Calculated properties

[LDA] aluminum and vanadium co-doped Hf₀.₅Zr₀.₅O₂, antipolar orthorhombic phase (Pbca), at 9.38% and 9.38% of cation sites, respectively, σ = 0, single SQS configuration, Hf₁₃Zr₁₃Al₃V₃O₆₄ (remark: not checked against measurements): smallest of the three pseudocubic lattice parameters = 4.915 angstrom, second-longest pseudocubic lattice parameter = 4.993 angstrom, longest pseudocubic lattice parameter = 5.136 angstrom
[HSE06 ΔSCF on r²SCAN+rVV10 geometries] pristine In₀.₅Ga₀.₅As (110) facet, Hf atom (bonded to 4 Cl, and to As of the surface) of intact adsorbed HfCl4, coverage = 0.69/nm2 (remark: its lab check passed, but had no case like this; the alloy is an ordered stand-in; its calibration, in a metal, may not carry over; less sure, as electrons probably drifted into a level that the hole pulls down; less sure for a transition metal in a compound): Hf 4f7/2 core ionization energy (relative to the vacuum level of the surface with no adsorbate, calibrated using one experimental peak) = 21.92 eV
[r²SCAN on PBEsol geometries] TiSi₂ [Fddd, No. 70], Ag randomly substituted for Ti, 11.9 defects per 100 lattice sites, i.e. 36% of the Ti sublattice: N(EF) = 0.35 states/(eV atom)
[HSE06] baddeleyite (ZrO₂), Si dopant on a Zr site complexed with a Si dopant on a Zr site, charge +1, spin 1/2, about C1 symmetry, nucleus: Zr with 7 O at 2.05 to 2.26 Å, 2.21 Å from the atom with the most spin: ⁹¹Zr nuclear quadrupole coupling constant (NQCC) = -42.7 MHz, asymmetry parameter η = 0.21, local spin population from Voronoi analysis = -0.013 electrons, integrated s spin density inside the atomic PAW sphere = -0.002 electrons, PAW-sphere p spin population of the atom = -0.001 electrons, atomic d spin population ρd (PAW sphere) = -0.008 electrons
[HISS + transition-state theory with r²SCAN prefactors] H interstitial in 3:1:2 (In:Al:Zn) amorphous In-Al-Zn oxide (remark: a learned potential made the glass; the activation energy is too high, to judge by measurements on In-Ga-Zn oxides): standard deviation across samples of the Arrhenius activation energy of defect diffusion, charge state +1, 100 to 400 °C = 0.18 eV
[RPBE on rescaled r²SCAN geometries] Pt₂Si [I4/mmm, No. 139], freestanding 0.33 nm (101) film, 3-atomic-layer slab, both surfaces Pt-terminated, unrelaxed spacing of 0.82 Å to the subsurface Si layer, T = 300 K, transport along [11̄1̄] (remark: not checked against measurements): ballistic-limit G/W (chemical potential shift Δμ = -0.2 eV) = 4.46 G₀/nm, ballistic-limit G/W (chemical potential shift Δμ = -0.1 eV) = 4.35 G₀/nm, ballistic-limit G/W (chemical potential shift Δμ = +0.1 eV) = 3.15 G₀/nm, ballistic-limit G/W (chemical potential shift Δμ = +0.2 eV) = 2.57 G₀/nm
[HSE06] alpha-quartz SiO₂, interstitial O complexed with a S dopant on an O site, charge -1, spin 1/2, about C1 symmetry, nucleus: Si with 4 O at 1.64 to 1.77 Å and 1 S at 2.09 Å, 2.09 Å from the atom with the most spin (remark: this charge is never the stable one; the isotropic part lacks core polarization): A_iso(²⁹Si) = 14.1 MHz, anisotropic part b of the silicon-29 hyperfine interaction (where A∥ = a + 2b) = -0.95 MHz
[binary-encounter-Bethe (BEB) theory on G0W0 levels//ωB97X-D3(BJ)] gaseous InF3(CO), name: carbonyltrifluoroindium (remark: not checked against measurements): total EI cross section (200 eV) = 9.35 Å², total EI cross section (500 eV) = 6.24 Å², total EI cross section (1000 eV) = 3.99 Å²
[HSE06 ΔSCF on r²SCAN+rVV10 geometries] aminated (001) surface of monoclinic HfO₂ with 3.8 bridging NH₂ and 3.8 bridging OH groups per nm², F atom (bonded to Hf of the surface; accepting an H bond from N; one of 2 alike) of reacted ClF3 (split into ClF (with no bond to the surface) and 2 × F (on Hf)), coverage = 0.95/nm2 (remark: not checked against measurements; the surface is metastable, as it has a lower form; other products may be lower): F 1s binding energy shift with respect to the mean F bonded to Cl in the free ClF₃ molecule (3 atoms) = -5.17 eV
[r²SCAN on r²SCAN+rVV10 geometries] amorphous InGaZnO4 with 6.9 OH per nm², surface O atom (bonded to Ga and In; 2.8 Å below the adsorbate-free surface's top heavy atom) beside the adsorbed product of the step O-H* + O-AlMe(OiPr)* → (O)2Al(OiPr)* + CH4 (earlier: AlMe2(OiPr) monomer binds at O-H and loses Me as CH4), coverage 0.86 per nm² (remark: one small patch, and a learned potential made the glass; the surface is metastable, as it has a lower form; the product may have lower forms): Q_Bader of O (ground state) = -1.24 e, Bader charge of O with the core hole (hole charge included) = -0.78 e
[rev-vdW-DF2//r²SCAN+rVV10] HBr adsorbed on bare InAs(110), coverage 0.64 per nm², reacted: split into Br (on In) and H (on As), 1 Br-H bond opened (remark: the same calculation in r2SCAN+rVV10 missed its lab check; other products may be lower): E_ads for reactive adsorption from the gas phase (negative if exothermic) = -1.10 eV
[HISS] oxygen vacancy near the interface of germanium (001) with HfO₂, 1.2 Å into the amorphous HfO2 from interface 1, the upper (001) face of Ge against HfO2, at a site bonded to 1 Ge + 1 Hf (remark: one site in one model; shallow levels aren't counted; includes a wider rearrangement of the stack; the defect moves or rebonds away from this site; a lower structure may be missing): thermodynamically stable charge state across the entire band gap of Ge = 2 e